Simulation summary

PBE run on yttrium mercury fluoride (Y2HgF7) (C2/m) finished: formation energy from the elements = -3.48 eV per atom